First-principles data

formula & space group & case & functional & remark & Δσ$_{ideal}$/σ$_{ideal}$(pure host) [%] \\
\hline
W & Im$\bar{3}$m & ordered alloy with molybdenum at a site fraction x = 1/16 on the tungsten sublattice, uncharged W$_{15}$Mo ordered cell, symmetry Pm-3m, pulled along [100] under uniaxial stress & DFT-r2SCAN & not checked against measurements; earlier instabilities weren't tested; too small to tell from the k-mesh's error & -0.1 \\
InP & F$\bar{4}$3m & ordered alloy with nitrogen at a site fraction x = 1/8 on the phosphorus sublattice, F$\bar{4}$3m In$_8$P$_7$N cell, zero net charge, [111] tensile loading, transverse and shear stresses relaxed & DFT-PBEsol & not checked against measurements; the functionals may not fail in the same way; earlier instabilities weren't tested & -15.2 \\
AlN & P6$_3$mc & ordered alloy with yttrium at a site fraction x = 1/4 on the aluminum sublattice, wurtzite phase, neutral Al$_3$YN$_4$ cell with P3m1 symmetry, Y ordered in complete (0001) layers, under uniaxial tensile stress along [0001] & RPBE & not checked against measurements; the cell distorts with no load, and only one orientation of that was followed; a plane has slipped, so the cell is no longer wurtzite; earlier instabilities weren't tested & -22.3 \\